Computed values

crystal; case; method; remark; result
elementary step CH2C(O)CHC* + O* → CHC(O)CHC* + OH* on Mo(110); -; harmonic transition-state theory on RPBE//rev-vdW-DF2; -; "base-10 logarithm of the per-site forward rate constant in s⁻¹ at 200 °C and unit coverages -4.0; base-10 logarithm of the per-site forward rate constant in s⁻¹ at 300 °C and unit coverages -1.0; base-10 logarithm of the per-site forward rate constant in s⁻¹ at 400 °C and unit coverages 1.0; log10 of the reverse rate constant in s⁻¹ at 300 °C, per site at unit coverages 9.1"
dissociation of adsorbed C2H2 into 2 adsorbed CH on Rh(111) at a Zn precoverage of 15.9 nm⁻²; in-plane cell area 1.01 nm²; harmonic transition-state theory on RPBE//rev-vdW-DF2; the saddle has no imaginary mode on a rigid slab; "log10 of the rate constant of the forward reaction in s⁻¹ at 200 °C -12.1; log10 of the rate constant of the forward reaction in s⁻¹ at 300 °C -7.7; log10 of the rate constant of the forward reaction in s⁻¹ at 400 °C -4.7; log10 of the reverse rate constant in s⁻¹ at 300 °C, per site at unit coverages 9.9; log₁₀ of the surface reaction probability per collision from the gas phase at 300 °C -25.0"